First-principles data

Calculations on a layer of atomic F on the Si-terminated C54-TiSi2(111) surface (axes a < b < c, 4.4 F atoms/nm²) with BEEF-vdW on rescaled rev-vdW-DF2 geometries (remark: the same calculation in rev-vdW-DF2 missed its lab check on pure metals; the clean surface is partly reconstructed; metastable, as a structure with another adatom moved lies lower) yield a mean adsorption energy per F atom (F taken from gaseous HF minus ½ H2, negative if exothermic) of -1.11 eV.